| Formula | Symmetry | Functional | Volume [Å³/atom] |
|---|---|---|---|
| bismuth selenide Bi₄Se₃ | R3̄m, No. 166 | r²SCAN+D3(BJ) | 30.8 |